| Formula | Symmetry | Case | Theory | Remark | Density of states N(E) averaged over approximately E_F ± 0.4 eV [states/eV per atom] |
|---|---|---|---|---|---|
| Ti3VGe4Si4 | C2 | neutral H interstitial, 36-atom cell | PBEsol | - | 0.340 |
| monoclinic Br2I4NbRb2 | No. 12 | - | r2SCAN+SOC | - | 0.705 |
| hexagonal AgAlGa3 | No. 186 | neutral gallium vacancy (V(Ga)) (next to 3 Ag and 9 Ga), periodic cell with 40 atoms | r2SCAN | - | 0.331 |
| WRh3 | P63/mmc | Ir substituting for Rh, 1 in 18 | HSE03 | doubtful: the average over energy may be far from the value at the Fermi level itself, and can even change the other way | 0.591 |